First-principles data

Within DFT-r2SCAN, CdAg$_2$O$_4$ [I4$_1$/amd, no. 141] (at 300 K) is found to have a lattice component of thermal conductivity (κ$_l$) of 12 W/mK, a κ$_L$ (isotopically pure) of 13 W/mK, a lattice thermal conductivity including grain-boundary scattering (100 nm grains) of 9.4 W/mK, a phonon thermal diffusivity of 5.4 mm²/s, a ρc_v of 2.32 MJ/(m³ K) and a heat-capacity-weighted phonon–phonon linewidth in per cent of frequency of 2.0.
Within r²SCAN+U, orthorhombic Mn$_2$Ca$_3$O$_7$ [Cmc2$_1$, no. 36] (at 600 K) is found to have an a-axis phonon thermal conductivity κ$_{ph}$ of 2.6 W/mK, a LTC along the b-axis of 2.8 W/mK and a phonon thermal conductivity parallel to c of 3.0 W/mK.